First-principles data

r²SCAN run on Ga8Gd7LaO24 in Cm, #8 finished: theoretical density = 8.01 g/cm³, signed distance to the hull of all other phases (positive above) = 26 meV atom⁻¹, cohesive energy = 6.01 eV atom⁻¹
r²SCAN run on Mg2GeO4 in Fd-3m finished: theoretical density = 4.39 g/cm³, signed distance to the hull of all other phases (positive above) = -20 meV atom⁻¹, cohesive energy = 5.22 eV atom⁻¹ [measured: density = 4.389 g/cm³ (spinel, single crystal, 298 K)]
r²SCAN run on DyPdGa2 in Cmcm finished: theoretical density = 9.32 g/cm³, signed distance to the hull of all other phases (positive above) = -26 meV atom⁻¹, N(E_F) = 0.38 per eV per atom
r²SCAN run on NbZr4C5 in R-3m, #166 finished: theoretical density = 6.79 g/cm³, signed distance to the hull of all other phases (positive above) = 9 meV atom⁻¹, cohesive energy = 7.66 eV atom⁻¹, N(E_F) = 0.24 per eV per atom
r2SCAN+rVV10 run on SnGa2Te in I-42d, #122 finished: theoretical density = 5.43 g/cm³, signed distance to the hull of all other phases (positive above) = 41 meV atom⁻¹, cohesive energy = 3.18 eV atom⁻¹
r²SCAN run on LaCu3Ru4O12 in Im-3 finished: theoretical density = 7.37 g/cm³, signed distance to the hull of all other phases (positive above) = 9 meV atom⁻¹, cohesive energy = 5.12 eV atom⁻¹, N(E_F) = 0.36 per eV per atom
r²SCAN run on ZnAu2Ag2 in C2/m, #12 finished: theoretical density = 13.38 g/cm³, cohesive energy = 2.91 eV atom⁻¹, N(E_F) = 0.268 per eV per atom
PBEsol run on Th2ZnGa3 in Fmmm finished: theoretical density = 9.50 g/cm³, signed distance to the hull of all other phases (positive above) = -7 meV atom⁻¹, N(E_F) = 0.47 per eV per atom
r²SCAN run on Ti4V3 in P21/m finished: theoretical density = 5.04 g/cm³, cohesive energy = 4.68 eV atom⁻¹, N(E_F) = 0.87 per eV per atom
r²SCAN run on UCa3O6 in P21/c, #14 finished: theoretical density = 5.34 g/cm³, signed distance to the hull of all other phases (positive above) = 25 meV atom⁻¹, cohesive energy = 6.27 eV atom⁻¹
r2SCAN+rVV10 run on UFeB4 in Pbam finished: theoretical density = 9.82 g/cm³, signed distance to the hull of all other phases (positive above) = -10 meV atom⁻¹, cohesive energy = 6.52 eV atom⁻¹, N(E_F) = 0.52 per eV per atom
r²SCAN run on RhNbTa4 in Cmmm, #65 finished: theoretical density = 14.86 g/cm³, signed distance to the hull of all other phases (positive above) = 9 meV atom⁻¹, cohesive energy = 7.53 eV atom⁻¹, N(E_F) = 0.53 per eV per atom
r²SCAN run on TiBa2O4 in P21/c, #14 finished: theoretical density = 5.16 g/cm³, signed distance to the hull of all other phases (positive above) = -22 meV atom⁻¹, cohesive energy = 6.15 eV atom⁻¹ [measured: density = 5.3 g/cm³ (pycnometric)]
r²SCAN run on Sc2LiO3 in C2/m, #12 finished: theoretical density = 3.89 g/cm³, signed distance to the hull of all other phases (positive above) = 56 meV atom⁻¹, cohesive energy = 6.21 eV atom⁻¹, N(E_F) = 0.33 per eV per atom
r2SCAN+rVV10 run on Pd3Ta4Te16 in C2/m, #12 finished: theoretical density = 8.18 g/cm³, signed distance to the hull of all other phases (positive above) = -2 meV atom⁻¹, cohesive energy = 4.15 eV atom⁻¹, N(E_F) = 0.38 per eV per atom
r²SCAN run on GaMnRbF6 in P312, #149 finished: theoretical density = 3.54 g/cm³, signed distance to the hull of all other phases (positive above) = 11 meV atom⁻¹, cohesive energy = 4.31 eV atom⁻¹